Simulation summary

Q: What does r2SCAN+rVV10 give for ZnAu7 (Fm-3m, #225)?
A: The magnetization M is 0.00 Bohr magnetons per atom.

Q: What does r²SCAN give for LaMg4Ni (Pmma)?
A: The magnetization M is 0.00 Bohr magnetons per atom.

Q: What does r²SCAN give for Ni12Y2Sb7 (P-6, #174)?
A: The magnetization M is 0.00 Bohr magnetons per atom.

Q: What does r²SCAN give for Ba7PbRu16O48 (P-31m)?
A: The magnetization M is 0.00 Bohr magnetons per atom.

Q: What does r²SCAN give for ε-InNi?
A: The magnetization M is 0.00 Bohr magnetons per atom.

Task: estimate the r2SCAN+rVV10 result for Bi2Ca (C2/m, #12).
Answer: magnetization M 0.00 Bohr magnetons per atom

Q: What does r²SCAN give for IrTi3O (I4/mcm, #140) (remark: the magnetic order is undecided)?
A: The magnetization M is 0.00 Bohr magnetons per atom.

Q: What does r2SCAN+rVV10 give for Sc2Te (C2/m)?
A: The magnetization M is 0.00 Bohr magnetons per atom.

Q: What does r²SCAN give for ZrLu2O5 (P1, #1)?
A: The magnetization M is 0.00 Bohr magnetons per atom.

Q: What does r2SCAN+rVV10 give for RhPS (P2_13, #198)?
A: The magnetization M is 0.00 Bohr magnetons per atom.

Q: What does r²SCAN give for Al35GaAs36 (P-3m1, #164)?
A: The magnetization M is 0.00 Bohr magnetons per atom.

Q: What does r2SCAN0 give for Sc4Sr3O9 (R3, #146)?
A: The magnetization M is 0.00 Bohr magnetons per atom.

Task: estimate the r²SCAN result for Ni2DyB2C (I4/mmm, #139) (remark: 4f moments left out).
Answer: magnetization M 0.00 Bohr magnetons per atom

Task: estimate the HSE result for RhGa7La8O24 (P-1, #2).
Answer: magnetization M 0.00 Bohr magnetons per atom

Task: estimate the r2SCAN+rVV10 result for AlPt4Pd3 (I4/mmm, #139) (remark: the magnetic order is undecided).
Answer: magnetization M 0.00 Bohr magnetons per atom

Q: What does GGA-PBEsol give for Sn3NiSr (I4mm, #107)?
A: The magnetization M is 0.00 Bohr magnetons per atom.